formula & space group & system & method & remark & result \\
\hline
bare MgO(100) & - & surface Mg atom (bonded to 4 O, and to F of the adsorbate; level with the adsorbate-free surface's top heavy atom; one of 3 alike) beside reacted XeF2 (split into Xe (with no bond to the surface) and 2 × F (on Mg)), coverage 0.71 per nm² & HSE06 ΔSCF on r2SCAN+rVV10 geometries & its lab check passed, but had no case like this; its calibration, in a metal, may not carry over; other products may be lower & Mg 2p3/2 binding energy (referenced to the vacuum level of the adsorbate-free surface, calibrated to one measured line) 54.30 eV \\
orthorhombic Si$_{2}$N$_{2}$O (disilicon dinitride oxide) & Cmc2$_{1}$ & Sc incorporated on the Si sublattice ($\mathrm{Sc_{Si}}$), charge -1, atom: O with 1 Si at 1.59 Å and 1 Sc at 1.91 Å, 1.9 Å from the defect & r2SCAN & - & ground-state Bader charge of O -1.50 e; Bader charge difference Δq of O (defective minus pristine crystal) 0.14 e \\
O$_{3}$ on GaAs(100)-(2×2) whose outermost layer consists of As-S pairs & - & adsorbed without dissociation, 0.78/nm² & r2SCAN+rVV10 & at best metastable, as a reacted form is lower in r2SCAN+rVV10 & shortest O-As bond length between adsorbate and surface 1.82 Å; largest adsorption-induced change in O-O bond length 0.225 Å \\
reaction SiH2I2* → SiH2I* + I* on Si-terminated PtSi(011) (axes b < a < c) precovered with 6.3 I per nm² & - & slab cell with a surface area of 1.58 nm² & rev-vdW-DF2 & this method missed its lab check on clean surfaces' barriers; the barrier may be too high, as the path starts above the reactants' lowest state; the layer rearranges into a higher form than its reference, and a lower one may exist; it binds differently on the clean surface & transition-state destabilisation relative to the clean surface, both energies referenced to the gas (positive = less stable) 1.65 eV \\
ZB indium(III) phosphide & - & vanadium incorporated on the In sublattice, lowest-energy structure taken separately for each charge & HSE06 & - & Ω$_{rel}$ at q = 0 -9.8 Å^3; dE_f/dε for biaxial strain in the (001) plane, tension positive, q = 0 39 meV/%; dE_f/dε (uniaxial stress ∥ [110], tensile ε > 0, q = 0) 19 meV/% \\
H⁺ release from aqueous [Fe(C$_{4}$H$_{5}$O$_{6}$)(H$_{2}$O)$_{4}$]⁺ with elimination of H$_{2}$O to form dissolved [Fe(C$_{4}$H$_{4}$O$_{6}$)(H$_{2}$O)$_{3}$] & - & ligand, in any protonation state: L-tartrate & PBE0-D3(BJ)/SMD//B3LYP-D4 with no outer waters and a literature proton hydration energy & the same calculation in ωB97M-V/SMD missed its lab check; the method's mean absolute error on like measurements is 4.1 log units & acidity constant pK_a at 25 °C 1.5 \\
the second transition state in the aqueous cleavage of the Ga-O bond of GaCl2(H2O)-OGa(OH)2(H2O) (a cluster model of Ga2O3) by H2O2 (keeping its O-O bond) & - & 3 further explicit waters, etchant at 1 mol/L, a path on which the metal first binds the new group; at this point: Ga-O breaks & ωB97M-V/SMD//B3LYP-D4 & - & Wiberg index of the scissile Ga–O bond to the leaving group 0.15; IAO-derived charge of the gallium center 1.03 e; IAO partial charge of the leaving oxygen atom -0.83 e \\
N3≡Ga• dangling bond near the SiO$_{2}$/Al$_{0.25}$Ga$_{0.75}$N polar-face interfaces & - & 0.6 Å into the Al0.25Ga0.75N from interface 1, the metal face, (0001), of Al0.25Ga0.75N against SiO2, total charge 0, reaction: among the atoms of Ga-H + NH3, a step that breaks Ga-H, Ga-O and N-H and forms Al-N, Al-H, Ga-O and H-H & r2SCAN+rVV10 & one path at one site in one model; a more direct path may be much lower; the H2 is bound to the site; not checked against measurements & E(TS) w.r.t. isolated passivated site (q = 0) + gas-phase NH$_{3}$ -0.11 eV \\
reconstructed amorphous InGaZnO$_{4}$ with OH & - & recoil ejection of Zn from the surface, 1.16 nm² slab at 0 K, Zn launched along the outward normal from 1.66 Å below the top atom, 4 bonds to substrate O & HSE06 on r2SCAN geometries & not checked against measurements; a learned potential made the glass & energy required to fully detach neutral Zn without re-optimisation of any atomic positions 8.38 eV \\
bixbyite In2O3 & Ia-3 & N on O's site next to a vacancy of In, charge 0, spin 1, on the In site with 6 O at a mean 2.19 Å, about C1 symmetry, nucleus: In with 5 O at 2.10 to 2.20 Å and 1 N at 2.54 Å, 2.54 Å from the atom with the most spin & r2SCAN on HSE06 geometries & the isotropic part lacks core polarization & ¹¹⁵In isotropic hyperfine constant 49.6 MHz; ¹¹⁵In dipolar hyperfine coupling T (A∥ = A$_{iso}$ + 2T) 8.67 MHz \\
amorphous In-Zn-O with In:Zn = 1:5 & - & O atom (neighbours Zn at 1.94 Å (which has 5 O), Zn at 1.98 Å (5 O), Zn at 2.01 Å (4 O), In at 2.26 Å (6 O)), non-defective cell, melt-quench realization 2, spectrum broadened by 1 eV, photon energies calibrated using the experimental ZnO peak & LAK with a full core hole on r2SCAN geometries & such values missed their lab check; a learned potential made the glass & oxygen K-edge XAS onset (0.25 Mb cross-section threshold) 531.83 eV; O K-edge XAS centroid (528–548 eV) 538.43 eV; photon energy of the 1st of 2 absorption maxima at the oxygen K edge 534.1 eV; E$_{peak}$ (O K-edge XAS, 2nd of 2 peaks) 537.5 eV \\
clean Cu$_{2}$O(111) & - & surface O atom (bonded to 2 Cu, and to Si of the adsorbate; 0.1 Å above the adsorbate-free surface's top heavy atom) beside reacted Si2H6 (split into SiH3 (on Cu and O) and SiH3 (on Cu)), adsorbed at a surface density of 0.81 × 10¹⁴ per cm² & HSE06 ΔSCF on r2SCAN+rVV10 geometries & its lab check passed, but had no case like this; another termination may be more stable; the surface is metastable, as it has a lower form; includes a rearrangement of the slab; other products may be lower & O 1s binding energy (referenced to the vacuum level of the adsorbate-free surface, calibrated to one measured line) 536.31 eV; ΔE$_{B}$(O 1s) relative to the substrate line 0.64 eV \\
single C atom on free-standing 1H-WSe$_{2}$ (monolayer), two Se vacancies, one per face, at the shortest possible distance & - & - & r2SCAN+rVV10 & r2SCAN+rVV10 missed the one such barrier measured; bonds of the sheet break open; only between two bound sites, not for getting free & activation energy for crossing the sheet from the site where it lands 0.29 eV \\
stepped Ta(110) surface with a single Fe adatom at a close-packed step & - & - & transition-state theory on RPBE with PBEsol's prefactor & the same calculation in r2SCAN+rVV10 missed its lab check on barriers & Γ$_{hop}$ per path for step descent at 25 °C 4.1e-08 s⁻¹; Γ$_{hop}$ per path for step descent at 100 °C 0.00043 s⁻¹; Γ$_{hop}$ per path for step descent at 250 °C 16 s⁻¹; Γ$_{hop}$ per path for step descent at 400 °C 5600 s⁻¹ \\
gaseous InH(OMe)2 & - & name: hydridodimethoxoindium & binary-encounter-Bethe (BEB) theory on G0W0 levels//ωB97X-D3(BJ) & not checked against measurements & electron-impact ionization rate constant (Maxwellian EEDF, T$_{e}$ = 2 eV) 3.3e-16 m³/s; electron-impact ionization rate constant (Maxwellian EEDF, T$_{e}$ = 3 eV) 2.7e-15 m³/s; electron-impact ionization rate constant (Maxwellian EEDF, T$_{e}$ = 5 eV) 1.8e-14 m³/s; electron-impact ionization rate constant (Maxwellian EEDF, T$_{e}$ = 10 eV) 9.5e-14 m³/s \\
diamond cubic elemental silicon & - & substitutional Au next to substitutional Ge ($\mathrm{Au_{Si}}$–$\mathrm{Ge_{Si}}$), 0 charge state, S = 3/2, near-C3v symmetry & r2SCAN on HSE06 geometries & the ground state is unsure & sum of Au atomic spin populations 0.50 electrons; sum of Ge atomic spin populations 0.28 electrons; sum of Si atomic spin populations 2.22 electrons \\
a-InGaZnO (In:Ga:Zn = 1:3:2) & - & O atom (bonded to 2 Ga and 1 Zn; 3.49 Å from the defect) at interstitial H (charge +1; as a hydroxyl; nearest metals Ga at 2.4 Å, Zn at 2.6 Å, Ga at 2.7 Å, Ga at 2.9 Å and Zn at 3.0 Å) & HSE06 on r2SCAN geometries & such values missed their lab check; a learned potential made the glass & ¹⁷O quadrupolar coupling constant C_Q 6.16 MHz \\
wurtzite GaN & P63mc & Mn on Ga's site next to interstitial N, charge +1, spin 2, about Cs symmetry, nucleus: Ga with 4 N at 1.94 to 1.97 Å, 3.16 Å from the atom with the most spin, mean of 2 alike & DD-PBE0 on HSE06 geometries & a state with opposed spins is lower; not HSE06's ground state; the sign means little, as η is near 1 & nuclear quadrupole coupling constant (NQCC) of gallium-69 7.14 MHz \\
amorphous Ta$_{2}$O$_{5}$ with 4.7 OH groups/nm² & - & C atom (in C6H19N3OTa; bonded to 3 H and N; one of 6 alike) of the adsorbed product of the step O-Ta(NMe2)4* + H2O → O-Ta(NMe2)3(OH)* + HNMe2 (earlier: Ta(NMe2)5 binds at O-H and loses NMe2 as HNMe2), adsorbed at a surface density of 0.79 × 10¹⁴ per cm² & PBEsol ΔSCF on r2SCAN+rVV10 geometries & its lab check passed, but had no case like this; one small patch, and a learned potential made the glass; the surface is metastable, as it has a lower form; the product may have lower forms & C 1s binding energy (referenced to the vacuum level of the adsorbate-free surface, calibrated to one measured line) 290.23 eV \\
trigonal Nb$_{2}$N (niobium subnitride) & P$\bar{3}$1m & interstitial F atom ($\mathrm{F_{i}}$), lowest-energy site, F coordinated by 4 Nb and 3 N, F from HF with H$_{2}$ as by-product & r2SCAN & not checked against measurements & solution energy E$_{sol}$ excluding zero-point energy 1.95 eV; dissolution energy including zero-point vibrational energy 1.93 eV \\
amorphous SiOCN with 11 at.% H (Si$_{40}$O$_{40}$N$_{18}$C$_{10}$H$_{14}$ model) & - & reaction Si-C + CH3OH → Si-OCH3 + H-C of one molecule with one Si-C bond, site-averaged over 3 representative bonds & r2SCAN+rVV10 & this method missed its lab check on reaction energies; the glass is a bond-switching model & product-state energy with the free molecule plus empty glass as the zero of energy (negative = more stable) 0.74 eV \\
gas-phase conversion of Rh(CH$_{3}$O)$_{2}$Cl to Rh(CH$_{3}$O)$_{3}$ via protonolysis by CH$_{3}$OH with release of HCl & - & - & transition-state theory with Eckart tunneling on CCSD(T)//ωB97X-D3(BJ) & the same calculation in ωB97M-V missed its lab check on rates; its basis overbinds saddles with such heavy atoms, so the barrier is probably too low & log10 of the high-pressure-limit rate constant (cm³ molecule⁻¹ s⁻¹) at 100 °C -21.8; log10 of the high-pressure-limit rate constant (cm³ molecule⁻¹ s⁻¹) at 200 °C -20.2; log10 of the high-pressure-limit rate constant (cm³ molecule⁻¹ s⁻¹) at 300 °C -19.2; log10 of the high-pressure-limit rate constant (cm³ molecule⁻¹ s⁻¹) at 400 °C -18.4 \\
hexagonal MoP (molybdenum monophosphide) & P$\bar{6}$m2 & B hopping between interstitial positions & RPBE on rescaled r2SCAN geometries & not checked against measurements & activation barrier for 3D migration neglecting zero-point vibrational energy 1.58 eV; 3D diffusion barrier with r2SCAN zero-point correction 1.59 eV \\
amorphous Al$_{2}$O$_{3}$ sandwiched between TaN(001) electrodes & - & Al atom (bonded to 4 O at 1.75 to 1.85 Å; 3.4 Å into the amorphous Al2O3 from the electrode's outer plane) in a stack & PBEsol ΔSCF on r2SCAN geometries & atoms' shifts narrowly missed their lab check; one small model of the interface; the stack has a lower, rebuilt form; the shift's zero is unsure by a few tenths of an eV; the frozen core made Al's shifts 12% off in test molecules & ΔBE(Al 2p) vs. the mean in amorphous Al$_{2}$O$_{3}$ at 3–5.5 Å from the metal 0.19 eV; initial-state term of ΔE$_{B}$(Al 2p) relative to the mean E$_{B}$ at 3–5.5 Å from the metal in the a-Al$_{2}$O$_{3}$ 0.26 eV; screening contribution to the Al 2p binding energy shift relative to the average at 3–5.5 Å from the metal in amorphous Al$_{2}$O$_{3}$ -0.07 eV \\